With transition-state theory on rev-vdW-DF2 on r2SCAN+rVV10 geometries, we obtain for one Ne atom on free-standing pristine monolayer 1T-HfS2 (remark: not checked against measurements; bonds of the sheet break open; may not be converged; rough, by a factor of ten or more; no tunnelling) a log10 of the permeation rate per pore in s⁻¹ from the gas at 1 bar and 25 °C of -62.8 and a log10 of the permeation rate per pore in s⁻¹ from the gas at 1 bar and 400 °C of -24.3. Calculations on Br/graphene (single atom, free-standing sheet, C₆-ring vacancy with its 6 edge atoms replaced by O) with transition-state theory on HSE06-D3(BJ) on r2SCAN+rVV10 geometries (remark: not checked against measurements; the atom probably desorbs more easily than it passes; rough, by a factor of ten or more; no tunnelling) yield a log10 of the hopping rate in 1/s over the barrier through the sheet, from the landing position at 25 °C of -8.5 and a log10 of the hopping rate in 1/s over the barrier through the sheet, from the landing position at 400 °C of 2.7. With transition-state theory on rev-vdW-DF2 on r2SCAN+rVV10 geometries, we obtain for one chlorine atom on defect-free free-standing hexagonal bilayer SiO2 (remark: not checked against measurements; the atom probably desorbs more easily than it passes; rough, by a factor of ten or more; no tunnelling) a log10 of the hopping rate in 1/s over the barrier through the sheet, from the landing position at 25 °C of 0.7 and a log10 of the hopping rate in 1/s over the barrier through the sheet, from the landing position at 400 °C of 6.5. Calculations on an individual Br atom on a suspended, defect-free single-layer h-BN membrane with transition-state theory on HSE06-D3(BJ) on r2SCAN+rVV10 geometries (remark: not checked against measurements; bonds of the sheet break open; the atom probably desorbs more easily than it passes; rough, by a factor of ten or more; no tunnelling) yield a log10 of the hopping rate in 1/s over the barrier through the sheet, from the landing position at 25 °C of -173.2 and a log10 of the hopping rate in 1/s over the barrier through the sheet, from the landing position at 400 °C of -70.5. With transition-state theory on r2SCAN+rVV10, we obtain for one H2S molecule on free-standing graphene with a six-atom hole (one ring) whose 6 rim atoms are replaced by N (remark: not checked against measurements; assumes that the spin changes freely; the molecule can also react with the sheet; rough, by a factor of ten or more; no tunnelling) a log10 of the permeation rate per pore in s⁻¹ from the gas at 1 bar and 25 °C of -9.4, a log10 of the pre-exponential term of the membrane-crossing rate in s⁻¹ per pore, from feed gas at 1 bar and 25 °C of 3.9, a log10 of the permeation rate per pore in s⁻¹ from the gas at 1 bar and 400 °C of -1.4 and a log10 of the pre-exponential term of the membrane-crossing rate in s⁻¹ per pore, from feed gas at 1 bar and 400 °C of 4.6. Calculations on one He atom on free-standing monolayer h-BN with a four-atom hole (one N and its three neighbours) whose 6 rim atoms each carry one H with transition-state theory on r2SCAN+rVV10 (remark: not checked against measurements; rough, by a factor of ten or more; no tunnelling) yield a log10 of the permeation rate per pore in s⁻¹ from the gas at 1 bar and 25 °C of 2.9, a log10 of the pre-exponential term of the membrane-crossing rate in s⁻¹ per pore, from feed gas at 1 bar and 25 °C of 6.7, a log10 of the permeation rate per pore in s⁻¹ from the gas at 1 bar and 400 °C of 5.3 and a log10 of the pre-exponential term of the membrane-crossing rate in s⁻¹ per pore, from feed gas at 1 bar and 400 °C of 7.0. With transition-state theory on RPBE-D3(0) on r2SCAN+rVV10 geometries, we obtain for one HF molecule on free-standing monolayer h-BN with a four-atom hole (one N and its three neighbours) whose 6 rim atoms are replaced by O (remark: not checked against measurements; rough, by a factor of ten or more; no tunnelling) a log10 of the permeation rate per pore in s⁻¹ from the gas at 1 bar and 25 °C of -2.3 and a log10 of the permeation rate per pore in s⁻¹ from the gas at 1 bar and 400 °C of 2.0. With transition-state theory on RPBE-D3(0) on r2SCAN+rVV10 geometries, we obtain for one He atom on free-standing pristine monolayer 1T-PtSe2 (remark: not checked against measurements; bonds of the sheet break open; rough, by a factor of ten or more; no tunnelling) a log10 of the permeation rate per pore in s⁻¹ from the gas at 1 bar and 25 °C of -64.1 and a log10 of the permeation rate per pore in s⁻¹ from the gas at 1 bar and 400 °C of -24.7. Calculations on one Se atom on free-standing pristine hexagonal bilayer SiO2 with transition-state theory on HSE06-D3(BJ) on r2SCAN+rVV10 geometries (remark: not checked against measurements; the atom probably desorbs more easily than it passes; rough, by a factor of ten or more; no tunnelling) yield a log10 of the hopping rate in 1/s over the barrier through the sheet, from the landing position at 25 °C of -8.1 and a log10 of the hopping rate in 1/s over the barrier through the sheet, from the landing position at 400 °C of 2.7. With transition-state theory on HSE06-D3(BJ) on r2SCAN+rVV10 geometries, we obtain for Ne/1H-MoS2 (one Ne atom, pristine free-standing monolayer) (remark: not checked against measurements; rough, by a factor of ten or more; no tunnelling) a log10 of the permeation rate per pore in s⁻¹ from the gas at 1 bar and 25 °C of -138.6 and a log10 of the permeation rate per pore in s⁻¹ from the gas at 1 bar and 400 °C of -58.1. Calculations on Se/V_C-graphene (one Se atom, single vacancy, free-standing sheet) with transition-state theory on rev-vdW-DF2 on r2SCAN+rVV10 geometries (remark: not checked against measurements; only between two bound sites, not for getting free; rough, by a factor of ten or more; no tunnelling) yield a log10 of the hopping rate in 1/s over the barrier through the sheet, from the landing position at 25 °C of -55.8 and a log10 of the hopping rate in 1/s over the barrier through the sheet, from the landing position at 400 °C of -17.7. With transition-state theory on r2SCAN+rVV10, we obtain for Se/h-BN (one atom on a free-standing monolayer with a single B vacancy) (remark: not checked against measurements; only between two bound sites, not for getting free; leaving the opening costs more; rough, by a factor of ten or more; no tunnelling) a log10 of the hopping rate in 1/s over the barrier through the sheet, from the landing position at 25 °C of -45.2, a log10 of the prefactor for crossing the barrier through the sheet in s⁻¹ (from where it lands, 25 °C) of 12.6, a log10 of the hopping rate in 1/s over the barrier through the sheet, from the landing position at 400 °C of -13.0 and a log10 of the prefactor for crossing the barrier through the sheet in s⁻¹ (from where it lands, 400 °C) of 12.6.